| compound | case | method | remark | result |
|---|---|---|---|---|
| unpassivated W(110) surface | reaction ZnEt* → Zn* + Et* (further dissociation; following ZnEt2 → ZnEt* + Et*; the grafted Zn is bonded to three W of the surface), surface supercell of 1.13 nm² | transition-state theory on rev-vdW-DF2//r2SCAN+rVV10 | not checked against measurements; the saddle may be that of another motion | lg(k/s⁻¹) at 100 °C 7.8; lg(k/s⁻¹) at 200 °C 8.7; lg(k/s⁻¹) at 300 °C 9.2; lg(k/s⁻¹) at 400 °C 9.6 |
| GaAs(110) surface terminated by one OH per top-layer Ga and one H per top-layer As | reaction O-H* + InMe3 → O-InMe2* + CH4 (first ligand exchange), surface supercell of 1.35 nm² | transition-state theory on rev-vdW-DF2//r2SCAN+rVV10 | r2SCAN+rVV10 missed its lab check on barriers | log₁₀ of the first-order rate constant for reaction from the adsorbed state, in s⁻¹, at 300 °C 7.8; log₁₀ of the first-order rate constant for reaction from the adsorbed state, in s⁻¹, at 400 °C 8.5 |
| (101) face of α-cristobalite (SiO2) bearing 4.9 single silanols (≡Si–OH) per square nanometre | reaction Zn-O-H* + LaCp3 → Zn-O-La(C5H5)2* + CpH (next cycle's ligand exchange; following O-H* + ZnMe2 → O-ZnMe* + CH4 and then O-ZnMe* + H2O → O-Zn(OH)* + CH4; the grafted Zn is bonded to one O and one OH of the surface), simulation cell of area 1.63 nm² | transition-state theory on HSE06-D3(BJ)//r2SCAN+rVV10 | r2SCAN+rVV10 missed its lab check on barriers; other bonds change too; the products lie above the transition state | log10 of the first-order rate constant in s⁻¹ for barrier crossing from the adsorbed state at 100 °C 8.2; log10 of the first-order rate constant in s⁻¹ for barrier crossing from the adsorbed state at 200 °C 9.3; log10 of the first-order rate constant in s⁻¹ for barrier crossing from the adsorbed state at 300 °C 9.9; log10 of the first-order rate constant in s⁻¹ for barrier crossing from the adsorbed state at 400 °C 10.4 |
| otherwise Cl-terminated Ge(001)-(2×1) | reaction Cl* + H* → HCl(g) (recombinative desorption) at the two atoms of one dimer (Ge-Cl and Sn-H), surface supercell of 2.56 nm² | transition-state theory on r2SCAN+rVV10 | this method missed its lab check on barriers; the products lie above the transition state | lg(k/s⁻¹) at 300 °C 1.3; lg(k/s⁻¹) at 400 °C 3.1; lg(k/s⁻¹) at 500 °C 4.4 |
| hydroxylated monoclinic HfO2(-111) with 2.3 terminal OH, 2.3 bridging OH and 2.3 H2O per nm² | reaction O-H* + ZnEt2 → O-ZnEt* + C2H6 (first ligand exchange), surface supercell of 1.31 nm² | transition-state theory on ωB97M-V//r2SCAN+rVV10 | r2SCAN+rVV10 missed its lab check on barriers; other bonds change too | log₁₀ of the first-order rate constant for reaction from the adsorbed state, in s⁻¹, at 100 °C 5.7; log₁₀ of the first-order rate constant for reaction from the adsorbed state, in s⁻¹, at 200 °C 7.4; log₁₀ of the first-order rate constant for reaction from the adsorbed state, in s⁻¹, at 300 °C 8.5; log₁₀ of the first-order rate constant for reaction from the adsorbed state, in s⁻¹, at 400 °C 9.3 |
| otherwise adsorbate-free InP(110) surface | reaction Cl* + H* → HCl(g) (recombinative desorption) at two bonded surface atoms (In-Cl and P-H), surface supercell of 1.47 nm² | transition-state theory on RPBE//r2SCAN+rVV10 | r2SCAN+rVV10 missed its lab check on barriers | lg(k/s⁻¹) at 400 °C 4.2; lg(k/s⁻¹) at 550 °C 5.8; lg(k/s⁻¹) at 700 °C 6.9 |
| (111) surface of germanium with every outermost atom terminated by a single hydrogen atom | etch step (*Ge)GeH(OH)2 + HF(g) + H2O(g) → *GeH + GeHF(OH)2(g) + H2O(g) (HF breaking the last Ge-Ge back bond, with H2O as the proton's relay), in-plane cell area of 1.25 nm² | transition-state theory on HSE06-D3(BJ)//r2SCAN+rVV10 | r2SCAN+rVV10 missed its lab check on barriers | base-10 logarithm of the first-order rate constant in s⁻¹ for reaction of the adsorbed reactant at 25 °C -16.8; base-10 logarithm of the first-order rate constant in s⁻¹ for reaction of the adsorbed reactant at 250 °C -4.0; base-10 logarithm of the first-order rate constant in s⁻¹ for reaction of the adsorbed reactant at 600 °C 2.8 |
| hydrogen-passivated silicon (110) surface outside the reaction site | reaction Ge2H6(g) → Ge2H5* + H* (dissociative adsorption) at two top atoms that face each other across a trough (bare Si and bare Si), surface supercell of 1.25 nm² | transition-state theory on HSE06-D3(BJ)//r2SCAN+rVV10 | r2SCAN+rVV10 missed its lab check on barriers; a barrierless path may exist | log₁₀ of the first-order rate constant for reaction from the adsorbed state, in s⁻¹, at 800 °C 12.0; log₁₀ of the first-order rate constant for reaction from the adsorbed state, in s⁻¹, at 1000 °C 12.1 |
| chlorinated α-Al2O3(0001) with surface densities of 5.1 nm⁻² terminal Cl and 5.1 nm⁻² bridging OH | reaction O-H* + HfCl4 → O-HfCl3* + HCl (first ligand exchange), simulation cell of area 1.37 nm² | transition-state theory on r2SCAN+rVV10 | this method missed its lab check on barriers | log10 of the first-order rate constant in s⁻¹ for barrier crossing from the adsorbed state at 300 °C -4.0; log10 of the first-order rate constant in s⁻¹ for barrier crossing from the adsorbed state at 400 °C -1.5 |
| clean AlN(0001)-(2×2) surface with Al adatoms | reaction B(C2H5)3(g) → B(C2H5)2* + C2H5* (dissociative adsorption; B(C2H5)2 goes to the Al adatom and C2H5 to the Al rest atom) at an adatom and the nearest rest atom (bare Al and bare Al), simulation cell of area 1.00 nm² | transition-state theory on HSE06-D3(BJ)//r2SCAN+rVV10 | r2SCAN+rVV10 missed its lab check on barriers | log10 of the first-order rate constant in s⁻¹ for barrier crossing from the adsorbed state at 1100 °C 10.8; log10 of the first-order rate constant in s⁻¹ for barrier crossing from the adsorbed state at 1350 °C 11.2; log10 of the first-order rate constant in s⁻¹ for barrier crossing from the adsorbed state at 1600 °C 11.5 |
| otherwise clean Si(001)-(2×1) with all first-layer atoms being Ge | reaction SiH2Cl* → SiH2* + Cl* (decomposition of an adsorbed fragment; the group's Cl moves to a surface Ge atom that is three or more bonds from its site, and its Si atom bonds to a surface Ge atom that is two bonds from its site) at the two atoms of one dimer (Ge-SiH2Cl and Ge-Cl), surface supercell of 2.36 nm² | transition-state theory on r2SCAN+rVV10 | this method missed its lab check on barriers; the reference surface relaxed to a lower form | lg(k/s⁻¹) at 400 °C 6.2; lg(k/s⁻¹) at 600 °C 7.5; lg(k/s⁻¹) at 800 °C 8.3; lg(k/s⁻¹) at 1000 °C 8.8 |
| bare tetragonal W2N(001), of the β-Mo2N type | etch step HF(g) → F (on 1 W) + H (on 1 N) (HF splitting its H-F bond, starting over W and N), 1.46 nm² cell | transition-state theory on r2SCAN+rVV10 | not checked against measurements; its electronic state is in doubt; the surface is metastable, as it has a lower form | log10 of the first-order rate constant in s⁻¹ for reaction of the adsorbed reactant at 25 °C 10.1; log10 of the first-order rate constant in s⁻¹ for reaction of the adsorbed reactant at 250 °C 11.1; log10 of the first-order rate constant in s⁻¹ for reaction of the adsorbed reactant at 600 °C 11.6 |
| hydroxylated ZnO (wurtzite) (0001), 5.6 bridging OH/nm^2 | reaction OH* + NH3 → NH2* + H2O (surface group's replacement), surface supercell of 1.08 nm² | transition-state theory on rev-vdW-DF2//r2SCAN+rVV10 | not checked against measurements; the polar slab has an unscreened field; the product isn't quite the equation's; the products lie above the transition state | log₁₀ of the first-order rate constant for reaction from the adsorbed state, in s⁻¹, at 100 °C 8.1; log₁₀ of the first-order rate constant for reaction from the adsorbed state, in s⁻¹, at 200 °C 8.9; log₁₀ of the first-order rate constant for reaction from the adsorbed state, in s⁻¹, at 300 °C 9.5; log₁₀ of the first-order rate constant for reaction from the adsorbed state, in s⁻¹, at 400 °C 9.9 |
| NH2/NH-terminated β-Si3N4(0001) (6.0 and 6.0 nm⁻², respectively) | reaction N-H* + Al(OMe)3 → N-Al(OMe)2* + MeOH (first ligand exchange), simulation cell of area 1.50 nm² | transition-state theory on HSE06-D3(BJ)//r2SCAN+rVV10 | r2SCAN+rVV10 missed its lab check on barriers; a higher saddle may lie on the way; a lower path may exist | log10 of the first-order rate constant in s⁻¹ for barrier crossing from the adsorbed state at 100 °C -8.5; log10 of the first-order rate constant in s⁻¹ for barrier crossing from the adsorbed state at 200 °C -4.3; log10 of the first-order rate constant in s⁻¹ for barrier crossing from the adsorbed state at 300 °C -1.6; log10 of the first-order rate constant in s⁻¹ for barrier crossing from the adsorbed state at 400 °C 0.2 |
| otherwise adsorbate-free InN(11-20) surface | reaction H* + H* → H2(g) (recombinative desorption) at two bonded surface atoms (In-H and N-H), surface supercell of 1.40 nm² | transition-state theory on r2SCAN+rVV10 | this method missed its lab check on barriers | lg(k/s⁻¹) at 400 °C -1.8; lg(k/s⁻¹) at 550 °C 0.9; lg(k/s⁻¹) at 700 °C 2.8 |
| bare Cu(111) | reaction TaCl5 → TaCl4* + Cl* (dissociative adsorption), 0.88 nm² cell | transition-state theory on r2SCAN+rVV10 | this method missed its lab check on barriers | log₁₀ of the first-order rate constant for reaction from the adsorbed state, in s⁻¹, at 100 °C 9.8; log₁₀ of the first-order rate constant for reaction from the adsorbed state, in s⁻¹, at 200 °C 10.3; log₁₀ of the first-order rate constant for reaction from the adsorbed state, in s⁻¹, at 300 °C 10.7; log₁₀ of the first-order rate constant for reaction from the adsorbed state, in s⁻¹, at 400 °C 11.0 |